Computed values

Calculations on Ti<sub>3</sub>Al<sub>2</sub>O (space group P4<sub>1</sub>32, No. 213) with isotropic Eliashberg theory in r2SCAN yield a T<sub>c</sub> (iso. Eliashberg, r2SCAN, incl. any SOC correction) of 0.0 K. With Eliashberg theory (on r2SCAN's linear response, with PBEsol's spin-orbit correction), we obtain for Sr<sub>2</sub>Au<sub>3</sub>As (space group Imm2, No. 44) (spin-orbit: if heavy) a T<sub>c</sub> (iso. Eliashberg, r2SCAN, incl. any SOC correction) of 0.0 K, an anisotropic Eliashberg T<sub>c</sub> (r2SCAN, with any spin-orbit correction) of 0.0 K, an EPC constant λ of 0.21, an ω<sub>log</sub> of 9.5 meV, an electronic heat capacity coefficient calculated with r2SCAN, after any correction for spin-orbit interaction of 3.57 mJ/(mol K²) and an electron–phonon coupling constant times mean square phonon energy (r2SCAN, including any spin–orbit correction) of 31 meV².